According to PBEsol on rescaled r²SCAN geometries, the B-S pair (interstitial B and S on Cu's site) in Cu (Fm-3m) (108-site supercell, 4.05 Å apart, sharing 1 host neighbour, B beside 6 Cu) (remark: not checked against measurements; the lone B has another site of nearly the same energy) has an E_bind (> 0 attractive, < 0 repulsive) of 0.014 eV. At the RPBE//rev-vdW-DF2 level, the reaction CNH* → NH* + C* on Ru(0001) shows a forward barrier Ea,fwd, referenced to the adsorbed reactant of 1.10 eV. According to HSE06 ΔSCF on r²SCAN geometries, an O atom (of a hydroxyl; neighbours In at 2.19 Å (which has 6 O), In at 2.19 Å (6 O), In at 2.42 Å (3 O); H at 0.983 Å; 0.98 Å from the defect) at interstitial H (charge -1; as a hydroxyl; nearest metals In at 2.6 Å, In at 2.7 Å, Ga at 2.8 Å, In at 2.8 Å and In at 3.0 Å) in amorphous InGaZnO4 (cooled at 270 K/ps) (remark: a learned potential made the glass; metals trap two of the electrons, and in HSE06 such forms are almost never as stable as charge +1; includes a lasting rearrangement of the glass; without the cell's charged background, about 0.2 eV higher per unit of positive charge) has a ΔBE(O 1s) relative to the O mean in the defect-free film of 1.82 eV. According to r²SCAN on HSE06 geometries, Ni on Hf's site in monoclinic HfO2 (P21/c) (charge +2, spin 1, about C1 symmetry, nucleus: Ni with 6 O at 1.84 to 2.01 Å, part of the defect, 1.94 Å from the atom with the most spin) (remark: transition-metal guests' couplings missed their lab check; a lower, rearranged state exists; much of the isotropic part may be the PAW potential's error; the orbital term is left out, and may be large) has a ⁶¹Ni isotropic hyperfine coupling constant a_iso of 8.56 MHz. According to DFT-PBEsol, bcc Mo Σ3 (111)[11̄0] symmetric tilt grain boundary containing Mg solute (one solute atom per 0.69 nm²) (remark: the same calculation in r2SCAN missed its lab check) has an E_seg at the most favorable segregation site, relative to a substitutional site in bulk Mo (negative if bound) of -0.50 eV. At the DFT-r2SCAN level, the carbon-nitrogen pair (CO–NO) in alpha-Al₂O₃ (charge +3, atom: Al with 4 O at 1.74 to 1.96 Å, 1 N at 1.99 Å and 1 C at 2.22 Å, 2.0 Å from the defect) shows a net Bader charge on Al in the ground state of 2.48 e and a shift in the QTAIM atomic charge of Al from its value in the defect-free crystal of -0.03 e. According to r²SCAN+rVV10, the reaction Al-N + H2 → Al-H + H-N of one molecule with one Al-N bond in amorphous AlN (at one 2.09 Å bond picked for a low transition state, with the attacked Al bonded to 4 N, and the leaving N to 4 Al at angles of 107°, 107° and 130° to the bond, before the molecule comes) (remark: a learned potential made the glass) has a net Bader charge of the aluminum atom under attack of 2.39 e and a Bader charge on the leaving N atom of -2.40 e. According to rev-vdW-DF2, Ni adatom formation via Ni(CH₃C(O)CHC(CH₂)O)* → Ni* + CH₃C(O)CHC(CH₂)O* on the Si-terminated (111) face of NiSi₂ (remark: the saddle has no imaginary mode on a rigid slab; the surface itself rearranges; the barrier may be too low, as DFT didn't follow the whole path; an earlier saddle may be higher) has a nickel-oxygen distance in the activated complex (bond being broken) of 3.01 Å, a net Bader charge of the adsorbate at the transition state of -2.22 e and a zero-point energy contribution to the forward activation barrier of 0.00 eV.